Simulation summary

At the HSE06 level, Hf on Ga's site next to Zr on Ga's site in β-Ga2O3 [C2/m] (remark: shallow levels aren't counted) shows a most favorable charge state for all EF from VBM to CBM of 2 e.